DFT results

Q: What does SevenNet-0 (machine-learned potential) give for the (001) facet of HfTi4N4 (I4/m) (film 8.4 angstroms in thickness)?
A: The surface energy is 1.52 J/m^2.

Q: What does SevenNet-0 (machine-learned potential) give for the (101) facet of scheelite LuVO4 (film 4.5 angstroms in thickness)?
A: The surface energy is 0.57 J/m^2.

Task: estimate the HSE06 result for the (010) facet of NaAuI3 (C2/m) (film 8.1 angstroms in thickness).
Answer: surface energy 0.03 J/m^2

Task: estimate the PBEsol result for the (100) facet of SrCd2Ge2 (I4/mmm) (film 6.7 angstroms in thickness).
Answer: surface energy 0.79 J/m^2

Task: estimate the PBEsol result for the (110) facet of Au2Cu3 (Immm) (film 8.6 angstroms in thickness).
Answer: surface energy 1.34 J/m^2
In experiments on Cu0.6Au0.4 (alloy), the mean surface energy is 0.93 J/m² (1123 K).

Q: What does HSE06 give for the (010) facet of MgCd4Se2Te3 (Cm) (film 8.9 angstroms in thickness)?
A: The surface energy is 0.27 J/m^2.

Q: What does r2SCAN give for the (110) facet of Ru3PtGeSi3 (P4mm) (film 6.3 angstroms in thickness)?
A: The surface energy is 1.02 J/m^2.

Task: estimate the r2SCAN result for the (110) facet of WPd8 (I4/mmm) (film 17.4 angstroms in thickness).
Answer: surface energy 1.58 J/m^2